With r2SCAN, we obtain for cobalt metastannate [R-3, #148] a formation enthalpy of -1.51 eV per atom.